Calculated properties

When gaseous LaF (name: lanthanum monofluoride) is calculated with ωB97M-V//ωB97X-D3(BJ) (remark: spin-contaminated), the adiabatic ionization energy is 5.51 eV. We ran PBEsol + dilute-defect thermodynamics on V_{Si} in dipalladium silicide (P-62m, #189) (the 1b Si site) (remark: not checked against measurements; the crystal distorts easily, so it may depend on the cell) and found that its effective formation energy at low temperature (stoichiometric crystal) is 1.83 eV. We ran RPBE + Boltzmann transport on RhTe (P63/mmc) (remark: the same calculation in r2SCAN missed its lab check) and found that its phonon-limited resistivity at 373 K (along a) is 34.2 μΩ cm, its phonon-limited resistivity at 373 K (along c) is 30.1 μΩ cm and its phonon-limited resistivity at 373 K (averaged over directions) is 32.7 μΩ cm. We ran HSE06 on r²SCAN geometries on an In atom (bonded to 5 O; 2.46 Å from the defect) at an O vacancy (charge +2; the missing O was bonded to 1 In, 1 Ga and 2 Zn; nearest metals Ga at 2.4 Å, In at 2.5 Å, Zn at 2.5 Å, Zn at 2.8 Å and Ga at 3.2 Å) in low-density amorphous InGaZnO4 (5.53 g/cm³) (remark: such values missed their lab check, which had only other elements; a learned potential made the glass) and found that its quadrupole coupling C_Q of ¹¹⁵In is -405 MHz. We ran harmonic transition-state theory on optB88-vdW//rev-vdW-DF2 on the dissociation of adsorbed Ni(CH3CH(CH3)NCHCHNC(CH3)CH3) into adsorbed Ni and adsorbed CH3CH(CH3)NCHCHNC(CH3)CH3 on Al/Ni-terminated NiAl(110) (remark: the same calculation in rev-vdW-DF2 missed its lab check on barriers; an earlier saddle may be higher; the saddle is mainly another motion than the bond's breaking) and found that its log10 of the forward rate constant in s⁻¹ (200 °C) is 4.5, its log10 of the forward rate constant in s⁻¹ (300 °C) is 5.7, its log10 of the forward rate constant in s⁻¹ (400 °C) is 6.6 and its log10 of the backward rate constant in s⁻¹ (300 °C, per site at unit coverages) is 9.6. When Yb-substituted AlN in the layered hexagonal phase, kept flat, with Yb at 8.33% cation-site occupancy (stress-free, one quasi-random Al44Yb4N48 cell) is calculated with HSE06 on r²SCAN+rVV10 geometries (remark: not checked against measurements), the energy relative to the wurtzite phase is 204.9 meV per formula unit. When HCl on an isolated monolayer of MoS2 (coverage 0.72 per nm², intact) is calculated with RPBE-D3//r²SCAN+rVV10 (remark: not checked against measurements), the adsorption energy (negative if bound) is -0.19 eV. When C on O's site in rutile SnO2 (P42/mnm) (charge +2, C1 symmetry, local vibrational mode: the 2nd highest of 3, mainly a stretch of O-C) is calculated with HSE06 at r²SCAN's lattice (remark: its lab check passed, but had no case like this), the harmonic wavenumber is 1317 cm-1.